First-principles data

Task: estimate the r2SCAN+U result for CoGa$_{2}$TiO$_{6}$ [R3] (at 300 K).
Answer: a-axis lattice thermal conductivity 7.0 W/(m·K), lattice thermal conductivity along the b axis 7.0 W/(m·K) and phonon thermal conductivity parallel to c 7.6 W/(m·K)

Task: estimate the r2SCAN result for MgZnSeS [R3m] (at 300 K).
Answer: a-axis lattice thermal conductivity 18 W/(m·K), lattice thermal conductivity along the b axis 18 W/(m·K) and phonon thermal conductivity parallel to c 14 W/(m·K)

Task: estimate the r2SCAN+rVV10 result for Mg$_{4}$Se$_{3}$S [Pmn2$_{1}$] (at 300 K).
Answer: phonon thermal conductivity (κ$_{ph}$) 11 W/(m·K), phonon thermal conductivity of the isotopically pure crystal 12 W/(m·K), lattice thermal conductivity of a polycrystal with 100 nm grains 5.5 W/(m·K), phononic thermal diffusivity 7.6 mm²/s, constant-volume heat capacity 1.50 MJ/(m³ K) and anharmonic linewidth/frequency (heat-capacity-weighted, %) 0.85

Task: estimate the r2SCAN+rVV10 result for ZnGa$_{2}$Te$_{2}$Se$_{2}$ [P1] (at 300 K).
Answer: phonon thermal conductivity (κ$_{ph}$) 6.7 W/(m·K), phonon thermal conductivity of the isotopically pure crystal 6.9 W/(m·K), lattice thermal conductivity of a polycrystal with 100 nm grains 3.4 W/(m·K), phononic thermal diffusivity 4.6 mm²/s, constant-volume heat capacity 1.47 MJ/(m³ K) and anharmonic linewidth/frequency (heat-capacity-weighted, %) 0.83